DFT results

- single Ru atom on freestanding 1H-WSe2 monolayer with an Se divacancy formed by removing the top and bottom Se atoms of one column: r²SCAN+rVV10 (remark: this method missed its lab check) E_bind at the most favourable binding site, free-atom reference, positive when bound 4.67 eV, E_TS (through-sheet penetration, free atom = 0) -2.82 eV, relative energy of the deepest site (zero: Ru atom in its bulk) 2.00 eV, ΔE_TS for passing through the sheet (ref. bulk Ru) 3.86 eV, energy at the global minimum site vs. adatom on the pristine sheet -2.49 eV, saddle-point energy for permeation through the sheet, relative to an adatom on the pristine sheet -0.64 eV